brownmillerite-type Ca$_{2}$MnAlO$_{5}$, (110)-oriented surface, terminated by CaO over 2 O
functional: DFT-r2SCAN
workfunction: 4.61 eV